Calculations on interstitial O in Ti in P63/mmc (under 1 bar each of H2O and H2, if no compound forms) with PBEsol on rescaled r2SCAN geometries (remark: the same calculation in r2SCAN missed its lab check on heats of solution; beyond the dilute limit, so only a formal value) yield a base-10 logarithm of the solid solubility of oxygen at 100 °C in atoms per matrix atom of 43.5, a base-10 logarithm of the solid solubility of oxygen at 400 °C in atoms per matrix atom of 23.1 and a base-10 logarithm of the solid solubility of oxygen at 800 °C in atoms per matrix atom of 13.9.
Calculations on the gas-phase dissociative ionization e⁻ + WCl5(OEt) → WCl4(OEt) + Cl⁺ + 2 e⁻ with ωB97M-V//ωB97X-D3(BJ) (remark: not checked against measurements) yield a 0 K thermochemical threshold energy of 15.05 eV.
Calculations on the Oᵢ–Oᵢ pair in 4H-carborundum in P6₃mc (4H polytype, charge -2, atom: Si with 2 O at 1.63 to 1.77 Å and 3 C at 1.88 to 2.00 Å, 1.6 Å from the defect) with PBEsol ΔSCF on r2SCAN geometries (remark: such values missed their lab check; the frozen core may make Si's shifts 10 to 20% too large) yield a Si 2p core-level shift relative to the same site in the perfect crystal of -0.66 eV and a Si 2p XPS chemical shift vs. the mean of all silicon sites in the defect-free crystal of -0.64 eV.
With PBEsol ΔSCF on r2SCAN+rVV10 geometries, we obtain for a Cl atom (in ClMoO2; bonded to Mo, and to Ti of the surface) of the adsorbed product of the step MoO2Cl2 → MoO2Cl* + Cl* on clean anatase TiO₂(101) (coverage 0.86 per nm²) (remark: not checked against measurements; the product may have lower forms) a Cl 2p3/2 binding energy minus that of Cl bonded to Mo in gaseous MoO₂Cl₂ of -1.47 eV.
Calculations on the etch step *OH + *OH → *O + H2O(g) (H2O forming from OH and a neighbouring OH; once the site has reacted with 2 HBr) on bare monoclinic HfO2(001) (1.06 nm² cell) with transition-state theory on RPBE//r2SCAN+rVV10 (remark: not checked against measurements; the initial surface may have a lower form; the products lie above the transition state; the surface is metastable, as it has a lower form) yield a lg(k/s⁻¹) for passage over the barrier at 25 °C of -6.7, a lg(k/s⁻¹) for passage over the barrier at 250 °C of 1.8 and a lg(k/s⁻¹) for passage over the barrier at 600 °C of 6.2.
With PBEsol ΔSCF on r2SCAN+rVV10 geometries, we obtain for an O atom (bonded to C and Al; accepting 2 H bonds from N) of intact adsorbed AlMe2(OiPr) on Si₃N₄ (amorphous, 4.3 NH₂ + 4.3 NH per nm²) (coverage 0.86 per nm²) (remark: not checked against measurements; one small patch, and a learned potential made the glass; the surface is metastable, as it has a lower form) a BE(O 1s) − BE(O 1s of O bonded to C and Al in AlMe2(OiPr) gas) of -2.08 eV.
With ωB97M-V/C-PCM//B3LYP-D4, we obtain for the aqueous reaction Si(CH3)(OSiH3)3 + NH2OH → CH4 + Si(ONH2)(OSiH3)3 (undissociated molecules at 1 mol/L in pure water, no explicit solvent) (remark: checked against only a few measurements) a Gibbs free energy of reaction at 25 °C of -87.9 kJ/mol.
Calculations on a surface O atom (bonded to H and In, and to Ga of the adsorbate; donating an H bond to O; 0.1 Å above the adsorbate-free surface's top heavy atom) beside reacted GaCl3 (split into Cl2Ga (on O) and Cl (on Zn)) on amorphous InGaZnO4 with 6.9 OH per nm² (coverage 0.86 per nm²) with PBEsol ΔSCF on r2SCAN+rVV10 geometries (remark: its lab check passed, but had no case like this; one small patch, and a learned potential made the glass; the surface is metastable, as it has a lower form; other products may be lower) yield a BE(O 1s) relative to E_vac of the surface prior to adsorption (single-line experimental calibration) of 537.27 eV and an O 1s binding energy shift relative to the substrate peak of 2.62 eV.